DFT results

Task: estimate the MACE-MPA-0 (machine-learned potential) result for Cs2PdCl6 (Fm-3m).
Answer: average volume per atom 33.7 Å³ per atom

Task: estimate the DFT (LDA) result for ordered Rb0.5K0.5AuSe (Amm2).
Answer: average volume per atom 28.0 Å³ per atom